First-principles data

Within r²SCAN with HSE06 band edges, a missing copper atom (v_Cu) in trigonal CuScS₂ (copper scandium sulfide) in P3m1 (in the growth that favours it most) is found to have a formation energy (EF = Eg/2) of -0.26 eV.

Within r²SCAN with HSE06 band edges, cobalt incorporated on the silicon sublattice (Co_Si) in 6H-silicon carbide (site 2b at 1/3 2/3 0.17, in the growth that favours it most) is found to have a formation energy (EF = Eg/2) of 3.77 eV.

F on O's site in ZnInAlO4 in Cmcm (site 8f at 0 0.24 0.52, in the growth that favours it most) was studied in r²SCAN with HSE06 band edges, where its formation energy (EF = Eg/2) equals -0.59 eV.

Titanium incorporated on the niobium sublattice (Ti_Nb) in sulvanite-type copper niobium sulfide (in the growth that favours it most) was studied in r²SCAN with HSE06 band edges, where its formation energy (EF = Eg/2) equals -0.30 eV.

Nitrogen incorporated on the oxygen sublattice (N_O) in monoclinic YMo₂SbO₉ in C2/c (site 8f at 0.19 0.41 0.92, in the growth that favours it most) was studied in r²SCAN with HSE06 band edges, where its formation energy (EF = Eg/2) equals 2.75 eV.

A missing gold atom (v_Au) in orthorhombic KAuS₅ (potassium gold sulfide) in Ibam (in the growth that favours it most) was studied in r²SCAN with HSE06 band edges (remark: From another starting structure this defect rearranged the whole cell, so a lower form exists, its energies are upper limits, and its levels may be wrong), where its formation energy (EF = Eg/2) equals 0.87 eV.

Within r²SCAN with HSE06 band edges, a magnesium antisite on the copper site (Mg_Cu) in tetragonal CuMg₂GaS₄ (copper magnesium gallium sulfide) in I4̄2m (in the growth that favours it most) is found to have a formation energy (EF = Eg/2) of 0.17 eV.

As on Al's site in GaAl3As4 in P-43m (in the growth that favours it most) was studied in r²SCAN with HSE06 band edges, where its formation energy (EF = Eg/2) equals 1.48 eV.